Calculated properties

When CdCl2-type CoCl₂ (#166) is calculated with r²SCAN+U+rVV10, the vibrational contribution to the free energy at 50 K is 34 meV atom⁻¹, the vibrational contribution to the free energy at 100 K is 30 meV atom⁻¹, the vibrational contribution to the free energy at 200 K is 14 meV atom⁻¹, the vibrational contribution to the free energy at 298 K is -14 meV atom⁻¹, the vibrational contribution to the free energy at 600 K is -141 meV atom⁻¹ and the vibrational contribution to the free energy at 1000 K is -369 meV atom⁻¹.
When positive charge carriers (holes) in monoclinic BaTe₂F₁₀ (#15) is calculated with r²SCAN + spin-orbit coupling, the Seebeck coefficient S at T = 600 K and doping concentration 1e+18 cm⁻³ is 794 uV/K, the Seebeck coefficient S at T = 600 K and doping concentration 1e+19 cm⁻³ is 596 uV/K, the Seebeck coefficient S at T = 600 K and doping concentration 1e+20 cm⁻³ is 397 uV/K and the Seebeck coefficient S at T = 600 K and doping concentration 1e+21 cm⁻³ is 198 uV/K.